Simulation summary

r²SCAN predicts that trigonal CoNi2InSb in P3m1, no. 156 has a lattice constant a of 4.116 Å, a lattice constant c of 5.205 Å, a density of 8.978 g/cm³ and a mean distance to the nearest neighbour of 2.478 Å.

r²SCAN predicts that CsNa2SbSe4 in I-42m has a lattice constant a of 7.693 Å, a lattice constant c of 9.179 Å, a density of 3.770 g/cm³, a mean distance to the nearest neighbour of 2.748 Å and a mean distance from Se to its nearest neighbour of 2.488 Å.

HSE06 gives orthorhombic BaYAgS2Se in Cmcm, no. 63 a lattice constant a of 4.147 Å, a lattice constant b of 14.01 Å, a lattice constant c of 10.63 Å, a density of 5.134 g/cm³ and a mean distance to the nearest neighbour of 2.688 Å.

r²SCAN gives orthorhombic PdCu3 in Pmm2, no. 25 a lattice constant a of 2.710 Å, a lattice constant b of 4.212 Å, a lattice constant c of 4.369 Å, a density of 9.890 g/cm³ and a mean distance to the nearest neighbour of 2.548 Å.